At the r²SCAN+rVV10 level, Eu$_{5}$Cd$_{2}$Sb$_{5}$F (Cmcm, No. 63) shows a nearest-neighbour bond length d(Eu–F) of 2.48 Å, a nearest-neighbour bond length d(Cd–Sb) of 2.84 Å, a NN Sb–Sb separation of 2.92 Å and a nearest-neighbour bond length d(Eu–Sb) of 3.19 Å.

At the r²SCAN+U+rVV10 level, Li$_{2}$MnGeBr$_{6}$ (R3, No. 146) shows a m$_{e}$* of 2.10 m_0.

At the hybrid DFT (HSE06) level, SnBi$_{2}$Se (P2$_{1}$/m, No. 11) shows a calculated band gap in the presence of spin-orbit coupling of 0.00 eV.

At the hybrid DFT (HSE06) level, Cs2BaZnF6 (Fm-3m) shows a calculated minimum direct band gap of 8.11 eV and a calculated band gap in the presence of spin-orbit coupling of 7.43 eV.